r2SCAN gives Cu3MoS4 (P-43m) a vibrational free energy F_vib at T = 50 K of 37 meV atom⁻¹, a vibrational free energy F_vib at T = 100 K of 33 meV atom⁻¹, a vibrational free energy F_vib at T = 200 K of 15 meV atom⁻¹, a vibrational free energy F_vib at T = 298 K of -13 meV atom⁻¹, a vibrational free energy F_vib at T = 600 K of -141 meV atom⁻¹ and a vibrational free energy F_vib at T = 1000 K of -370 meV atom⁻¹.

r²SCAN+U gives La3CoO6 (Cmc21) a vibrational free energy F_vib at T = 50 K of 52 meV atom⁻¹, a vibrational free energy F_vib at T = 100 K of 50 meV atom⁻¹, a vibrational free energy F_vib at T = 200 K of 37 meV atom⁻¹, a vibrational free energy F_vib at T = 298 K of 17 meV atom⁻¹, a vibrational free energy F_vib at T = 600 K of -86 meV atom⁻¹ and a vibrational free energy F_vib at T = 1000 K of -280 meV atom⁻¹.

r2SCAN gives ZrFeIrAl (F-43m) a vibrational free energy F_vib at T = 50 K of 40 meV atom⁻¹, a vibrational free energy F_vib at T = 100 K of 38 meV atom⁻¹, a vibrational free energy F_vib at T = 200 K of 25 meV atom⁻¹, a vibrational free energy F_vib at T = 298 K of 1 meV atom⁻¹, a vibrational free energy F_vib at T = 600 K of -111 meV atom⁻¹ and a vibrational free energy F_vib at T = 1000 K of -320 meV atom⁻¹.

r2SCAN predicts that AgCuPO4 (I-4) has a vibrational free energy F_vib at T = 50 K of 75 meV atom⁻¹, a vibrational free energy F_vib at T = 100 K of 73 meV atom⁻¹, a vibrational free energy F_vib at T = 200 K of 60 meV atom⁻¹, a vibrational free energy F_vib at T = 298 K of 41 meV atom⁻¹, a vibrational free energy F_vib at T = 600 K of -53 meV atom⁻¹ and a vibrational free energy F_vib at T = 1000 K of -230 meV atom⁻¹.

r2SCAN predicts that LaOSe (Cmce) has a vibrational free energy F_vib at T = 50 K of 37 meV atom⁻¹, a vibrational free energy F_vib at T = 100 K of 33 meV atom⁻¹, a vibrational free energy F_vib at T = 200 K of 15 meV atom⁻¹, a vibrational free energy F_vib at T = 298 K of -14 meV atom⁻¹, a vibrational free energy F_vib at T = 600 K of -142 meV atom⁻¹ and a vibrational free energy F_vib at T = 1000 K of -370 meV atom⁻¹.

r²SCAN+rVV10 predicts that CoCrSe2 (Pmm2) has a vibrational free energy F_vib at T = 50 K of 32 meV atom⁻¹, a vibrational free energy F_vib at T = 100 K of 28 meV atom⁻¹, a vibrational free energy F_vib at T = 200 K of 9 meV atom⁻¹, a vibrational free energy F_vib at T = 298 K of -20 meV atom⁻¹, a vibrational free energy F_vib at T = 600 K of -154 meV atom⁻¹ and a vibrational free energy F_vib at T = 1000 K of -390 meV atom⁻¹.

r²SCAN+U gives AgMnV2O7 (C2) a vibrational free energy F_vib at T = 50 K of 68 meV atom⁻¹, a vibrational free energy F_vib at T = 100 K of 65 meV atom⁻¹, a vibrational free energy F_vib at T = 200 K of 53 meV atom⁻¹, a vibrational free energy F_vib at T = 298 K of 33 meV atom⁻¹, a vibrational free energy F_vib at T = 600 K of -62 meV atom⁻¹ and a vibrational free energy F_vib at T = 1000 K of -243 meV atom⁻¹.

r2SCAN gives Hg(OH)F (P212121) a vibrational free energy F_vib at T = 50 K of 109 meV atom⁻¹, a vibrational free energy F_vib at T = 100 K of 105 meV atom⁻¹, a vibrational free energy F_vib at T = 200 K of 90 meV atom⁻¹, a vibrational free energy F_vib at T = 298 K of 67 meV atom⁻¹, a vibrational free energy F_vib at T = 600 K of -34 meV atom⁻¹ and a vibrational free energy F_vib at T = 1000 K of -218 meV atom⁻¹.

r2SCAN predicts that NaLi2AsO4 (Pmn21) has a vibrational free energy F_vib at T = 50 K of 74 meV atom⁻¹, a vibrational free energy F_vib at T = 100 K of 73 meV atom⁻¹, a vibrational free energy F_vib at T = 200 K of 65 meV atom⁻¹, a vibrational free energy F_vib at T = 298 K of 50 meV atom⁻¹, a vibrational free energy F_vib at T = 600 K of -29 meV atom⁻¹ and a vibrational free energy F_vib at T = 1000 K of -189 meV atom⁻¹.

r2SCAN predicts that Cs2UO4 (I4/mmm) has a vibrational free energy F_vib at T = 50 K of 43 meV atom⁻¹, a vibrational free energy F_vib at T = 100 K of 38 meV atom⁻¹, a vibrational free energy F_vib at T = 200 K of 19 meV atom⁻¹, a vibrational free energy F_vib at T = 298 K of -9 meV atom⁻¹, a vibrational free energy F_vib at T = 600 K of -136 meV atom⁻¹ and a vibrational free energy F_vib at T = 1000 K of -363 meV atom⁻¹.

r2SCAN predicts that Zn2SiO4-V (Imma) has a vibrational free energy F_vib at T = 50 K of 76 meV atom⁻¹, a vibrational free energy F_vib at T = 100 K of 75 meV atom⁻¹, a vibrational free energy F_vib at T = 200 K of 67 meV atom⁻¹, a vibrational free energy F_vib at T = 298 K of 52 meV atom⁻¹, a vibrational free energy F_vib at T = 600 K of -27 meV atom⁻¹ and a vibrational free energy F_vib at T = 1000 K of -186 meV atom⁻¹.

r2SCAN predicts that ScSeS (C2/m) has a vibrational free energy F_vib at T = 50 K of 35 meV atom⁻¹, a vibrational free energy F_vib at T = 100 K of 32 meV atom⁻¹, a vibrational free energy F_vib at T = 200 K of 15 meV atom⁻¹, a vibrational free energy F_vib at T = 298 K of -13 meV atom⁻¹, a vibrational free energy F_vib at T = 600 K of -139 meV atom⁻¹ and a vibrational free energy F_vib at T = 1000 K of -365 meV atom⁻¹.

r2SCAN gives Ba2GeO4 (Pnma) a vibrational free energy F_vib at T = 50 K of 53 meV atom⁻¹, a vibrational free energy F_vib at T = 100 K of 50 meV atom⁻¹, a vibrational free energy F_vib at T = 200 K of 34 meV atom⁻¹, a vibrational free energy F_vib at T = 298 K of 10 meV atom⁻¹, a vibrational free energy F_vib at T = 600 K of -102 meV atom⁻¹ and a vibrational free energy F_vib at T = 1000 K of -308 meV atom⁻¹.

r²SCAN+rVV10 gives Cs3Sr2USe6 (C2/m) a vibrational free energy F_vib at T = 50 K of 18 meV atom⁻¹, a vibrational free energy F_vib at T = 100 K of 10 meV atom⁻¹, a vibrational free energy F_vib at T = 200 K of -19 meV atom⁻¹, a vibrational free energy F_vib at T = 298 K of -61 meV atom⁻¹, a vibrational free energy F_vib at T = 600 K of -233 meV atom⁻¹ and a vibrational free energy F_vib at T = 1000 K of -520 meV atom⁻¹.

r2SCAN predicts that Li4BiRhO6 (C2) has a vibrational free energy F_vib at T = 50 K of 63 meV atom⁻¹, a vibrational free energy F_vib at T = 100 K of 62 meV atom⁻¹, a vibrational free energy F_vib at T = 200 K of 54 meV atom⁻¹, a vibrational free energy F_vib at T = 298 K of 38 meV atom⁻¹, a vibrational free energy F_vib at T = 600 K of -46 meV atom⁻¹ and a vibrational free energy F_vib at T = 1000 K of -215 meV atom⁻¹.

r2SCAN gives Sr2ZnSi2O7 (P-421m) a vibrational free energy F_vib at T = 50 K of 77 meV atom⁻¹, a vibrational free energy F_vib at T = 100 K of 75 meV atom⁻¹, a vibrational free energy F_vib at T = 200 K of 66 meV atom⁻¹, a vibrational free energy F_vib at T = 298 K of 49 meV atom⁻¹, a vibrational free energy F_vib at T = 600 K of -37 meV atom⁻¹ and a vibrational free energy F_vib at T = 1000 K of -203 meV atom⁻¹.